DFT results

Zr5Ge3 in P6_3/mcm; r²SCAN; average volume per atom: 19.9 Å³/atom
VIn7Ga8Sb16 in I-42m; r2SCAN+rVV10; density ρ: 5.60 g cm⁻³; decomposition energy (negative if stable): 55 meV per atom; E_coh: 3.04 eV atom⁻¹
TlPb4Se5 in I4/mmm, (114) surface; r2SCAN+rVV10; work function: 4.67 eV
Zn3BeTe4 in I-42m, (102) facet, slab: large; the study of adsorption in HSE06+D4 (starting from r2SCAN+rVV10's structures); HSE06-D4 adsorption energy of CO: -0.86 eV
Sc6Sn2O in P-3m1; r2SCAN+rVV10; E_form: -1.20 eV atom⁻¹
ScRhAl in Pnma, (201) facet; r²SCAN; γ_surf: 1.67 J m⁻²
BiSnO2Cl in I4mm; HSE; calculated band gap Eg: 2.46 eV
Sc3SbS in Pnma, (112) surface; r2SCAN+rVV10; γ_surf: 1.31 J m⁻²
Ba5Zn6 in Cmmm; r²SCAN; E_form: -0.17 eV atom⁻¹
rutile SnO2 in P42/mnm, F on O's site; a hydrogen-like model (on r2SCAN's band mass) (remark: a hydrogen-like estimate); HSE06 energy separation between the deepest defect level and the nearest band edge: 0.03 eV; dopant donor level below the CBM (HSE06): 0.03 eV
ThCo2Ge2 in I4/mmm; r²SCAN; average energy of a set of vacancies: 1.78 eV
LiRh3Zn4 in I4/mmm; r²SCAN; modulus of rigidity: 69 GPa; Young's modulus (Y): 179 GPa
Nb3P in P4_2/n; r²SCAN; bulk modulus B: 204 GPa
V20BeSi4C7 in Cmm2, (201) facet; r²SCAN; γ_surf: 3.00 J m⁻²
TaMn2B4 in Immm; r²SCAN; magnetic moment: 0.66 μB per atom
Hf4Re3Al in Pmmm, (001) surface; r²SCAN; γ_surf: 2.26 J m⁻²